First-principles data

copper (space group Fm-3m), interstitial oxygen atom paired with a substitutional phosphorus atom on the copper site, 108-site cell, d_pair = 3.24 Å, 3 host neighbors in common, CN(O–Cu) = 6 by RPBE on rescaled r²SCAN geometries (remark: not checked against measurements; may not be converged with the k-mesh) → E_bind (> 0 attractive, < 0 repulsive) 0.029 eV
aluminum (space group Fm-3m), interstitial-interstitial H–O complex, supercell with 108 lattice sites by r2SCAN (remark: not checked against measurements) → E_bind for the most energetically favourable geometry found (positive if bound) 0.171 eV